{"compound": "reaction cyclo[CH(Si)CHCHCHCH]* → (Cp)* + Si* on Si/Ti-terminated C54-TiSi2(131) (axes a < b < c)", "method": "optB88-vdW//rev-vdW-DF2", "remark": "the same calculation in rev-vdW-DF2 missed its lab check; the saddle is mainly another motion than the bond's breaking", "activation barrier from the adsorbed reactant [eV]": 0.12}
{"compound": "SiBr2CH3_ads → SiBrCH3_ads + Br_ads on silicon-terminated Mo3Si(110)", "method": "r²SCAN+rVV10//rev-vdW-DF2", "remark": "the same calculation in rev-vdW-DF2 missed its lab check", "activation barrier from the adsorbed reactant [eV]": 0.24}
{"compound": "*SiI3OCH3 → *CH3O + *SiI3 on the Si-terminated (10-12) facet of TaSi2", "method": "optB88-vdW//rev-vdW-DF2", "remark": "the same calculation in rev-vdW-DF2 missed its lab check; the path may rise further; only an estimate, as no saddle converged; further bonds break past the saddle", "activation barrier from the adsorbed reactant [eV]": 0.36, "energy of the transition state relative to the gas-phase reactant [eV]": -0.42}
{"compound": "COH(ads) → OH(ads) + C(ads) on mixed-terminated (Al/Co) CoAl(110)", "method": "optB88-vdW//rev-vdW-DF2", "remark": "the same calculation in rev-vdW-DF2 missed its lab check", "activation barrier from the adsorbed reactant [eV]": 0.88}
{"compound": "CH3CH2CH2* → CH3CHCH2* + H* on the Al-terminated θ-CuAl2(001) surface", "method": "rev-vdW-DF2", "remark": "this method missed its lab check", "activation barrier from the adsorbed reactant [eV]": 1.07}
{"compound": "breakdown of Ti(HF)(NH)F3 already adsorbed on N/Ti-terminated TiN(100) into Ti(NH)F3* and HF*", "method": "RPBE//rev-vdW-DF2", "remark": "freeing the products takes more than this barrier; a reactant or product has no intact minimum", "activation barrier from the adsorbed reactant [eV]": 0.09}
{"compound": "the reaction CH3CH(CH3)OH* → CH3CH(CH3)O* + H* on Mo(110)", "method": "r²SCAN+rVV10//rev-vdW-DF2", "remark": "the same calculation in rev-vdW-DF2 missed its lab check", "activation barrier from the adsorbed reactant [eV]": 0.29, "energy of the transition state relative to the gas-phase reactant [eV]": -0.90}
{"compound": "SiCl3F_ads → SiCl3_ads + F_ads on silicon-terminated NbSi2(10-12)", "method": "RPBE//rev-vdW-DF2", "remark": "the saddle is mainly another motion than the bond's breaking; the reactant is unbound in this method, so this means little", "activation barrier from the adsorbed reactant [eV]": 0.86}